First-principles data

## NbW2C2N (P3m1), O substituting for N, 1 in 4
BLYP results
density of states within about 0.4 eV of the Fermi energy: 0.149 states/eV per atom

## Nb1 S3 Te1 W1 (P3m1, No. 156)
LDA results
remark: doubtful
density of states within about 0.4 eV of the Fermi energy: 0.483 states/eV per atom